1 ML H(fcc)/Ru(0001), reaction Hf(NMe2)4 → HfC8H24N4(H)* (in which its N bonds to the surface's H, with what it took from the surface in brackets; Hf(NMe2)4 = tetrakis(dimethylamido)hafnium), 1.01 nm² cell, gas at 10 Pa by transition-state theory on r2SCAN+rVV10 (remark: this method missed its lab check on sticking probabilities; another reaction may be faster; the product can fall back, so it assumes a further step that takes 1 s) -> log10 of the net rate per site in s⁻¹, ignoring competing reactions (150 °C) -1.1, log10 of the net rate per site in s⁻¹, ignoring competing reactions (250 °C) -4.2, log10 of the net rate per site in s⁻¹, ignoring competing reactions (350 °C) -6.2, log10 of the net rate per site in s⁻¹, ignoring competing reactions (450 °C) -7.6
a-SiO2 slab with 4.1 surface OH per nm², reaction O-H* + Ir(acac)3 → O-Ir(acac)2* + Hacac (Ir(acac)3 = tris(acetylacetonato)iridium) at a full inhibitor layer of (dimethylamino)trimethylsilane (bound by SiMe3(NMe2) + H* → SiC3H9* + C2H7N; 2.8 per nm²), less one molecule per cell,, 1.45 nm² cell, gas at 10 Pa by transition-state theory on optB88-vdW//r2SCAN+rVV10 (remark: not checked against measurements; from a constrained structure, not a true saddle; one patch of a glass that a learned potential made; the slab has a lower form; the top may be a constrained point on the way into the layer; with estimated vibrations) -> log10 of the net rate per site in s⁻¹, ignoring competing reactions (150 °C) -10.8, log10 of the net rate per site in s⁻¹, ignoring competing reactions (250 °C) -8.6, log10 of the net rate per site in s⁻¹, ignoring competing reactions (350 °C) -7.7
monoclinic HfO2(001) (aminated, bridging NH2: 3.8 nm⁻², bridging OH: 3.8 nm⁻²), reaction N-H* + HfCl4 → N-HfCl3* + HCl, 1.06 nm² cell, gas at 10 Pa by transition-state theory on HSE06-D3(BJ)//r2SCAN+rVV10 (remark: r2SCAN+rVV10 missed its lab check on sticking probabilities; the slab has a lower form; with estimated vibrations) -> log10 of the net rate per site in s⁻¹, ignoring competing reactions (150 °C) -3.3, log10 of the net rate per site in s⁻¹, ignoring competing reactions (250 °C) -0.3, log10 of the net rate per site in s⁻¹, ignoring competing reactions (350 °C) 1.8, log10 of the net rate per site in s⁻¹, ignoring competing reactions (450 °C) 3.2
clean Cu(111), reaction HfCp(NMe2)3 → C11H22HfN3* + H* (by C-H scission; HfCp(NMe2)3 = (cyclopentadienyl)tris(dimethylamido)hafnium) at a full inhibitor layer of thiophene (bound by thiophene → C4H3S* + ½ H2; 4.7 per nm²), less one molecule per cell,, 1.48 nm² cell, gas at 10 Pa by transition-state theory on rev-vdW-DF2//r2SCAN+rVV10 (remark: not checked against measurements; a product has no bond to the surface, and might desorb; assumes that the H is carried off; with estimated vibrations) -> log10 of the net rate per site in s⁻¹, ignoring competing reactions (150 °C) -5.9, log10 of the net rate per site in s⁻¹, ignoring competing reactions (250 °C) -5.3, log10 of the net rate per site in s⁻¹, ignoring competing reactions (350 °C) -4.8
a-InGaZnO4 slab with 6.9 surface OH per nm², reaction O-H* + HfCp(NMe2)3 → O-Hf(NMe2)3* + CpH (HfCp(NMe2)3 = (cyclopentadienyl)tris(dimethylamido)hafnium), 1.16 nm² cell, gas at 10 Pa by transition-state theory on rev-vdW-DF2//r2SCAN+rVV10 (remark: this method missed its lab check on sticking probabilities; a higher saddle may lie on the way; crowded by its periodic images; one patch of a glass that a learned potential made; the slab has a lower form) -> log10 of the net rate per site in s⁻¹, ignoring competing reactions (150 °C) 4.1, log10 of the net rate per site in s⁻¹, ignoring competing reactions (250 °C) 4.1, log10 of the net rate per site in s⁻¹, ignoring competing reactions (350 °C) 4.0, log10 of the net rate per site in s⁻¹, ignoring competing reactions (450 °C) 4.0
clean (100)-oriented TiN surface, reaction CH3O3S* → CH3O2S* + O* at a full inhibitor layer of methanesulfonic acid (bound by MeSO3H → CH3SO3* + ½ H2; 5.6 per nm²), 1.78 nm² cell by transition-state theory on optB88-vdW//r2SCAN+rVV10 (remark: r2SCAN+rVV10 missed its lab check on layers' densities and losses; faster ways of decomposing weren't searched; the product can fall back, so it assumes a further step that takes 1 s; the products may lie far above their lowest places; with estimated vibrations) -> log10 of the net rate per site in s⁻¹, ignoring competing reactions (150 °C) -15.0, log10 of the net rate per site in s⁻¹, ignoring competing reactions (250 °C) -12.1, log10 of the net rate per site in s⁻¹, ignoring competing reactions (350 °C) -10.1, log10 of the net rate per site in s⁻¹, ignoring competing reactions (450 °C) -8.7
clean W(110), reaction Si2Cl6 → Si2Cl5* + Cl* at a full inhibitor layer of butanethiol (bound by BuSH → C4H9S* + ½ H2; 6.1 per nm²), less one molecule per cell,, 1.48 nm² cell, gas at 10 Pa by transition-state theory on r2SCAN+rVV10 (remark: not checked against measurements; from a constrained structure, not a true saddle; other bonds change too; the inhibitors move aside, over an unknown barrier; the reference layer relaxed to a lower form; with estimated vibrations) -> log10 of the net rate per site in s⁻¹, ignoring competing reactions (250 °C) -16.9, log10 of the net rate per site in s⁻¹, ignoring competing reactions (400 °C) -13.3, log10 of the net rate per site in s⁻¹, ignoring competing reactions (550 °C) -11.2
clean Mo(110), reaction Ta(NtBu)(NMe2)3 → C10H26N4Ta* + H* (by C-H scission; Ta(NtBu)(NMe2)3 = (tert-butylimido)tris(dimethylamido)tantalum) at a full inhibitor layer of butanethiol (bound by BuSH → C4H9S* + ½ H2; 5.9 per nm²), less one molecule per cell,, 1.54 nm² cell, gas at 10 Pa by transition-state theory on optB88-vdW//r2SCAN+rVV10 (remark: not checked against measurements; from a constrained structure, not a true saddle; its electronic state is in doubt; the final products' energy is unknown; with estimated vibrations) -> log10 of the net rate per site in s⁻¹, ignoring competing reactions (150 °C) -39.4, log10 of the net rate per site in s⁻¹, ignoring competing reactions (250 °C) -33.0, log10 of the net rate per site in s⁻¹, ignoring competing reactions (350 °C) -28.7
a-Ta2O5 slab with 4.7 surface OH per nm², reaction O-H* + Ru(cymene)(chd) → O-Ru(chd)(cymene·H)* (Ru(cymene)(chd) = (1,3-cyclohexadiene)(p-cymene)ruthenium), 1.27 nm² cell, gas at 10 Pa by transition-state theory on r2SCAN+rVV10 (remark: this method missed its lab check on sticking probabilities; a lower path may exist; one patch of a glass that a learned potential made; the product can fall back, so it assumes a further step that takes 1 s; the slab has a lower form; with estimated vibrations) -> log10 of the net rate per site in s⁻¹, ignoring competing reactions (150 °C) -14.0, log10 of the net rate per site in s⁻¹, ignoring competing reactions (250 °C) -13.4, log10 of the net rate per site in s⁻¹, ignoring competing reactions (350 °C) -14.0, log10 of the net rate per site in s⁻¹, ignoring competing reactions (450 °C) -14.4
a-Al2O3 slab with 7.2 surface OH per nm², reaction O-H* + WOCl4 → O-WOCl3* + HCl at a full inhibitor layer of (dimethylamino)trimethylsilane (bound by SiMe3(NMe2) + H* → SiC3H9* + C2H7N; 2.7 per nm²), less one molecule per cell,, 1.11 nm² cell, gas at 10 Pa by transition-state theory on r2SCAN+rVV10 (remark: not checked against measurements; one patch of a glass that a learned potential made; the slab has a lower form; with estimated vibrations) -> log10 of the net rate per site in s⁻¹, ignoring competing reactions (250 °C) 4.1, log10 of the net rate per site in s⁻¹, ignoring competing reactions (400 °C) 4.0, log10 of the net rate per site in s⁻¹, ignoring competing reactions (550 °C) 3.8